Calculated properties

At the DFT (r2SCAN) level, an O atom (bonded to 2 In and 2 Zn; 2.97 Å from the defect) at interstitial H (charge +1; as a hydroxyl; nearest metals Zn at 2.4 Å, Zn at 2.5 Å, Zn at 2.5 Å, In at 2.6 Å and Zn at 2.6 Å) in In-Zn-O in the amorphous phase (In:Zn at. ratio 1:2) (remark: not checked against measurements; a learned potential made the glass; without the cell's charged background, about 0.2 eV higher per unit of positive charge; with the core hole its sign may differ) shows an O 1s XPS binding energy shift (initial-state approximation) referenced to the mean of all O sites in the defect-free film of 0.08 eV and an initial-state oxygen 1s core-electron binding energy minus that of the same atom without the defect of 0.09 eV.

According to HSE06 ΔSCF, a Zn atom (bonded to 3 O at 1.86 to 1.91 Å; 3.0 Å from the defect's centre; 1.6 Å into the amorphous InGaZn4O7 from the interface) at an O vacancy with added S (charge +6; 0.9 Å into the amorphous Al2O3 from the interface) in a stack of amorphous Al2O3 on an amorphous InGaZn4O7 substrate (remark: atoms' shifts narrowly missed their lab check; one small model of the interface; includes a wider rearrangement of the stack; an unsure alignment; atoms move off their sites; the passivant doesn't stay bonded at the defect) has a Zn 2p CLS vs. the same atom with the defect absent of 1.48 eV.

At the DFT (r2SCAN) level, the Vac_In–S_P complex in InP (in its lowest form at each charge) shows an E(-/2-) - E_VBM of 0.48 eV, a shift per unit pressure of the (-1/-2) defect level measured from the valence band edge, E_T − E_V of -23 meV/GPa and a shift per unit pressure of the (-1/-2) trap depth measured from the conduction band edge, E_C − E_T of 108 meV/GPa.

According to rev-vdW-DF2//r²SCAN+rVV10, NiCp2 adsorbed on bare monoclinic ZrO2(-111) (coverage 0.75 per nm², intact) (remark: not checked against measurements) has an adsorbate binding energy E_b (more negative = stronger binding) of -0.83 eV.

According to rev-vdW-DF2, an ordered monolayer of the alkene C8H3F5 (Si-H* + R-CH=CH2 → Si-CH2CH2R*, R = pentafluorophenyl) on H/Si(111) (1 ML, on-top sites) (3.91 molecules per nm², 2 per cell) (remark: not checked against measurements) has a SAM formation energy per molecule vs the unfunctionalized surface and gas-phase precursor (negative if exothermic) of -1.84 eV and a reaction energy per unit area relative to the uncoated surface and gas-phase molecules (negative = favorable) of -7.2 eV/nm².

At the optB88-vdW//rev-vdW-DF2 level, the reaction AlH3(N(CH3)3)* → AlH3* + N(CH3)3* on Al/Rh-terminated RhAl(110) precovered with 15.8 Rh per nm² (1.01 nm² cell) (remark: the same calculation in rev-vdW-DF2 missed its lab check on clean surfaces' barriers; only an estimate, as no saddle converged; the clean surface's value is doubtful) shows a change in apparent activation energy relative to the clean surface, both measured from the gas phase of 0.33 eV.

At the DFT-PBEsol level, randomly placed Ge atoms on Al sites in RuAl (Pm-3m) (6.1 per 100 lattice sites, or 12% of the Al sites) shows a typical nearest-neighbour Ge–Ge separation of 3.82 angstrom, a typical nearest-neighbor distance from Ge to Al of 2.97 angstrom, a typical nearest-neighbor distance from Ge to Ru of 2.54 angstrom, a typical nearest-neighbour Al–Al separation of 2.94 angstrom, a typical nearest-neighbor distance from Al to Ru of 2.57 angstrom and a typical nearest-neighbour Ru–Ru separation of 2.95 angstrom.

According to LAK ΔSCF on r²SCAN geometries, an In atom (neighbours O at 2.08, 2.09, 2.10, 2.17, 2.38 and 2.39 Å; nearest metal Zn at 2.94 Å; 2.59 Å from the defect) at interstitial H (charge +1; as a hydroxyl; nearest metals Zn at 2.3 Å, In at 2.6 Å, Ga at 2.8 Å, Zn at 2.9 Å and Ga at 2.9 Å) in amorphous In-Ga-Zn oxide (In:Ga:Zn = 1:3:2) (remark: not checked against measurements; a learned potential made the glass; includes a lasting rearrangement of the glass; without the cell's charged background, about 0.2 eV higher per unit of positive charge) has an In 3d core-level binding energy shift relative to the In average in the defect-free film of -0.06 eV.

At the DFT (r2SCAN) level, an In atom (bonded to 5 O; 2.84 Å from the defect) at interstitial H (charge +1; as a hydroxyl; nearest metals Zn at 2.3 Å, Zn at 2.5 Å, In at 2.8 Å, In at 2.8 Å and In at 3.0 Å) in In-Zn-O in the amorphous phase (In:Zn at. ratio 1:3) (remark: not checked against measurements; a learned potential made the glass; includes a lasting rearrangement of the glass; without the cell's charged background, about 0.2 eV higher per unit of positive charge; with the core hole its sign may differ) shows an In 1s XPS binding energy shift (initial-state approximation) referenced to the mean of all In sites in the defect-free film of 0.00 eV and an initial-state indium 1s core-electron binding energy minus that of the same atom without the defect of 0.31 eV.

At the optB88-vdW//rev-vdW-DF2 level, HCOOH(ads) → HCOO(ads) + H(ads) on Ru(0001) at a CH3 precoverage of 5.9 nm⁻² (1.02 nm² cell) (remark: the same calculation in rev-vdW-DF2 missed its lab check on clean surfaces' barriers) shows a forward barrier E_a,fwd, referenced to the adsorbed reactant of 0.15 eV, an E_a,rev (from separately adsorbed products) of 1.52 eV and a change in apparent activation energy relative to the clean surface, both measured from the gas phase of -0.18 eV.

According to ωB97X-D3(BJ), the reactant complex (RC) of the protolysis Hf(OH)3F(g) + H2O(g) → Hf(OH)4(g) + HF(g) (singlet) has an entropy relative to the separated reactants at 298 K and 1 bar of -157.4 J/(mol K) and a Σq_Hirshfeld (atoms of reactant 1) of -0.19 e.

At the HSE06 on r²SCAN+rVV10 geometries level, monoclinic (P21/c) ZrO2 with Be on 3.12% of the cation sites and compensating vacancies on 1.56% of the O sites (clamped to the polar phase's (111) plane at +2% biaxial strain, in its own lowest orientation, one quasi-random Zr31BeO63 cell) (remark: not checked against measurements) shows a total energy difference with respect to the Pca2_1 ferroelectric film of -16.3 meV per formula unit.